DFT results

[DFT (PBEsol)] RuAl in Pm-3m, randomly placed Mo atoms on Al sites, 12% of Al sites, equivalent to 6.1 per 100 total lattice sites: smallest nearest-neighbour separation between molybdenum atoms = 3.06 Å, shortest Mo–Al distance = 2.90 Å, shortest Mo–Ru distance = 2.49 Å, smallest nearest-neighbour separation between aluminum atoms = 2.91 Å, shortest Al–Ru distance = 2.54 Å, smallest nearest-neighbour separation between ruthenium atoms = 2.94 Å
[r²SCAN molecular dynamics] uncovered W(100) substrate, one impact of a neutral 15 eV He atom, normal incidence, impact parameters 0.70 Å to top-layer W and 1.64 Å to W at depth 1.5 Å, slab at 0 K, depth measured from the topmost host atom, positive inward (remark: one trajectory, not a mean): projectile depth at 13.9 fs = -0.79 Å, projectile depth at 16.6 fs = -0.86 Å, projectile depth at 24.4 fs = -1.32 Å, projectile depth at 32 fs = -2.03 Å, projectile depth at 39.5 fs = -2.82 Å, projectile depth at 46.9 fs = -3.64 Å
[HISS] O(Al)2 dangling-bond defect near the a-Al2O3/ML-MoS2 interface, distance from interface 1 into the amorphous Al2O3: 1.2 Å (remark: one site in one model; a metastable level in HSE06; the defect moves or rebonds away from this site; includes a wider rearrangement of the stack; not converged with the cell's size; its depth differs with its charge; the same calculation in HSE06 missed its lab check): thermodynamic charge transition level ε(+1/0) relative to the valence band maximum of monolayer MoS2 = 1.33 eV
[r²SCAN+rVV10] t-Hf0.5Zr0.5O2:Tb (P42/nmc) with 12.5% Tb on the cation sublattice and 3.12% charge-compensating V_O on the O sublattice, stress-free, Hf14Zr14Tb4O62 SQS supercell, one configuration (remark: the tetragonal cell is distorted, and is tetragonal only on average; nearer to cubic than to tetragonal): effective coordination of O atoms = 3.5, average bond length of O = 2.168 Å
[DFT (r2SCAN)] monoclinic HfO2, (La_Hf + H_i) complex, total magnetization (μB): 0 for q = 0, 1 for q = -1 (remark: one charge is never the lowest (negative U); one charge would lose its carrier to a band; the host also self-traps holes; such values missed their lab check): luminescence band width at 0 K for capture of a hole by the defect with charge -1 = 0.51 eV
[DFT (LDA)] wurtzite AlN with La on 16.7% of the cation sites, (0001) film at +3% biaxial strain, one quasi-random Al40La8N48 cell (remark: not checked against measurements): lattice constant a = 3.321 Å, lattice parameter c = 5.030 Å
[PBE0-D3(BJ)//ωB97X-D3(BJ)] ion-pair process e⁻ + TaCl5(CO) → [TaCl5]⁻ + [CO]⁺ + e⁻ (gas phase) (remark: not checked against measurements): reaction threshold energy from thermochemistry at 0 K = 11.93 eV
[HSE06 on r²SCAN geometries] C in Fd-3m, coherent twin boundary on (111), under 3% tensile strain along the plane's normal, counting the work against that constant stress, repeated every 36 Å (remark: not checked against measurements): calculated reference band gap, defect-free bulk = 5.176 eV
[optB88-vdW//r²SCAN+rVV10] bare (0001) face of ruthenium, reaction HfCp2Me2 → C12H15Hf* + H* (by C-H scission; HfCp2Me2 = bis(cyclopentadienyl)dimethylhafnium), surface cell area 1.01 nm² (remark: r2SCAN+rVV10 missed its lab check on barriers; a lower path may exist): activation barrier from the adsorbed state = 0.52 eV, E_TS − E(separated reactants) = -0.97 eV
[CCSD(T)//ωB97X-D3(BJ)] gas-phase dissociation c-C4H6F2 → C4H6F (SMILES F[C]1CCC1) + F, parent molecule: 1,1-difluorocyclobutane (remark: not checked against measurements): 0 K bond dissociation energy = 5.24 eV
[HSE06 on r²SCAN geometries] a-InGaZnO4, In atom (neighbours O at 2.07, 2.13, 2.17, 2.19 and 2.22 Å; nearest metal Zn at 3.06 Å; 4.19 Å from the defect) at an O vacancy (charge +1; the missing O was bonded to 1 In and 3 Zn; nearest metals Zn at 2.0 Å, In at 2.1 Å, Zn at 2.2 Å, Zn at 2.5 Å and Zn at 3.4 Å) (remark: a learned potential made the glass; it may ionize in a larger cell; this form is never the stable one in HSE06): s-channel spin population in the atom's projector augmented-wave sphere = 0.004 electrons, p contribution to the atom's net spin in its projector augmented-wave (PAW) sphere = 0.000 electrons, local d spin magnetization in the PAW sphere = 0.000 electrons
[DFT (LDA)] wurtzite AlN with Sb on 4.17% of the cation sites, stress-free, one quasi-random Al46Sb2N48 cell (remark: the same calculation in r2SCAN+rVV10 missed its lab check): kt2 (electromechanical coupling) = 3.6 %
[rev-vdW-DF2] surface reaction Al(N(CH3)2)Br2(ads) → AlBr2(ads) + N(CH3)2(ads) on the Al termination of Al3Ti(110): d(Al–N) at the transition state for the bond being cleaved = 3.13 Å, transition-state imaginary-mode wavenumber with immobile slab atoms, sign dropped = 115 cm^-1, total net Bader charge of the adsorbed species in the TS geometry = -1.45 e, ΔE_ZPE‡ for the forward reaction = -0.05 eV
[RPBE] Mn-doped Σ9 (221)[1-10] symmetric tilt grain boundary of fcc Ir, 1 solute atom per 0.89 nm² (remark: the same calculation in r2SCAN missed its lab check): energy change on moving the solute from a substitutional site in bulk Ir to the most stable segregation site = -0.10 eV
[DFT (r2SCAN)] amorphous indium gallium zinc oxide with an atomic ratio of In:Ga:Zn = 1:3:6, O atom (bonded to 1 In, 1 Ga and 1 Zn; 3.95 Å from the defect) at an O vacancy (charge 0; the missing O was bonded to 1 Ga and 2 Zn; nearest metals Zn at 1.6 Å, Ga at 1.6 Å, Zn at 2.2 Å, Zn at 2.6 Å and Ga at 3.3 Å) (remark: not checked against measurements; a learned potential made the glass; with the core hole its sign may differ): initial-state O 1s binding energy relative to the average for oxygen in the defect-free film = -0.36 eV, initial-state O 1s core-level shift (CLS) from the same atom's binding energy in the pristine structure = -0.02 eV
[DFT (r2SCAN)] amorphous indium gallium zinc oxide with an atomic ratio of In:Ga:Zn = 10:1:1, Zn atom (bonded to 4 O at 1.91 to 2.13 Å), quenched sample no. 1, free of defects (remark: such values missed their lab check; a learned potential made the glass): ⁶⁷Zn quadrupole coupling C_Q (eQV_zz/h) = 28.6 MHz, asymmetry η_Q of the quadrupole coupling tensor = 0.25
[HSE06 on r²SCAN geometries] amorphous In-Ga oxide (In:Ga = 1:1), Ga atom (bonded to 6 O; 3.22 Å from the defect) at an O vacancy (charge +2; the missing O was bonded to 1 In and 2 Ga; nearest metals Ga at 1.8 Å, In at 2.3 Å, Ga at 2.7 Å, Ga at 2.8 Å and In at 3.2 Å) (remark: such values missed their lab check; a learned potential made the glass; includes a lasting rearrangement of the glass): gallium-71 quadrupolar coupling C_Q = -11.2 MHz
[r²SCAN ΔSCF on r²SCAN+rVV10 geometries] Si0.5Ge0.5(100)-(2×1), with one H on each dimer atom, Ge atom (in Cl3Ge; bonded to 3 Cl, and to Ge of the surface) of reacted GeCl4 (split into Cl3Ge (on Ge) and Cl (on Si)), coverage 0.82 per nm² (remark: its lab check passed, but had no case like this; one random arrangement of the alloy; a 3p hole stands in for the 3d one; other products may be lower): Ge 3d5/2 XPS peak position on a binding-energy scale zeroed at the adsorbate-free surface's vacuum level and calibrated with one measured line = 35.88 eV, Ge 3d5/2 binding energy shift relative to the substrate peak = 2.25 eV, Ge 3d5/2 XPS shift due to initial-state effects, measured from the substrate's own peak = 1.51 eV, relaxation contribution to the Ge 3d5/2 chemical shift with respect to the substrate peak = 0.74 eV
[HISS] interstitial H near the interface of HfO2 on In-terminated InP(001), 1.5 Å into the InP from interface 2, the lower cation-terminated (001) face of InP against HfO2, bonded to 1 P at charge +1, bonded to 1 P at charge -1 (remark: one site in one model; a charge may be bound only by the small cell; the same calculation in HSE06 missed its lab check): U_eff (q = 0) = -0.41 eV
[DFT (r2SCAN)] Cu in Fm-3m, B-P pair (interstitial B and P on Cu's site), supercell of 108 sites, pair distance 3.40 Å, 3 shared host neighbours, B with 6 neighbouring Cu: V_rel(pair) − ΣV_rel(isolated defects) = 0.7 Å^3, max. displacement of a matrix atom = 0.23 Å, net Bader charge of boron = -0.26 e, shortest B-Cu interatomic distance = 1.92 Å, net Bader charge of phosphorus = -0.55 e, shortest P-Cu interatomic distance = 2.45 Å
[rev-vdW-DF2] surface reaction WF6(ads) + SiCl3(ads) → WF5(ads) + SiCl3F(ads) on Si-terminated tetragonal WSi2(112) (remark: this method missed its lab check; a much lower path may exist; further bonds break past the saddle): energy barrier measured from the isolated adsorbed reactants = 1.67 eV
[transition-state theory on r²SCAN+rVV10] H-capped silicon (100)-(2×1) surface, one H on each atom of the dimers, reaction Si-H* + B2H6 → Si-B2H5* + H2, 1.18 nm² surface unit cell, gas-phase pressure of 10 Pa (remark: this method missed its lab check on sticking probabilities; a lower path may exist; other bonds change too): E_a(from adsorbed state, 250 °C) in the Arrhenius rate law = 1.34 eV, log10 of the pre-exponential factor for the reaction from the adsorbed state in s⁻¹ at 250 °C = 12.5, base-10 logarithm of the unimolecular rate constant from the adsorbed state in s⁻¹ at 250 °C = -0.4, log10(k_−1/s⁻¹) for the reverse step at 250 °C = 12.1, log10 of the reactive sticking coefficient at 250 °C = -14.1
[hybrid DFT (HSE06)] an O vacancy with added N near the interface of amorphous Al2O3 on amorphous In3GaZn2O8, 0.4 Å into the amorphous Al2O3 from interface 1 (remark: one site in one model; a lower structure may be missing; not checked against measurements): passivation reaction energy referenced to N2 molecules, with the Fermi level at mid-gap of amorphous In3GaZn2O8 (negative = exothermic) = 4.12 eV, DFT reaction energy of NH3 passivation with 3/2 H2 by-product, E_F at mid-gap in amorphous In3GaZn2O8 (negative values exothermic) = 5.23 eV
[LAK on r²SCAN geometries] amorphous indium gallium zinc oxide with an atomic ratio of In:Ga:Zn = 4:2:3, In atom (bonded to 5 O at 2.04 to 2.19 Å), quenched sample no. 2, free of defects (remark: such values missed their lab check, which had only other elements; a learned potential made the glass): QCC C_Q for In-115 = 212 MHz